Calculated properties

When Tl4InBr5 [I4/m] is calculated with PET-MAD-S 1.6 (machine-learned potential), the bulk modulus K is 19 GPa.
We ran DFT-HSE06 on MgVO3 [Cmcm, no. 63] and found that its calculated energy separation between the highest filled and lowest empty states is 4.027 eV and its highest spin moment of any atom is 0.793 μ_B.